Computed values

When the TaI5* → TaI4* + I* step on Al-terminated Al3Ta(110) at a CH3CH(CH2)CH3 precoverage of 3.6 nm⁻² (1.4 nm² cell) is calculated with rev-vdW-DF2 (remark: this method missed its lab check on clean surfaces' barriers; the layer rearranges into a higher form than its reference, and a lower one may exist; it binds differently on the clean surface), the TS energy shift, covered minus clean surface, gas-referenced is 2.06 eV.